First-principles data

[r²SCANh] lanthanum tantalate (space group Pbca, orthorhombic): net spin moment = 0.00 μB per atom
[r²SCAN+U] K2Cu2(SeO3)3 (space group P21/c): largest atomic magnetic moment = 0.72 μ_B, saturation magnetic polarisation J_s = 0.00 T, energy gain of the FM state over the most stable alternative spin configuration = -11 meV per magnetic atom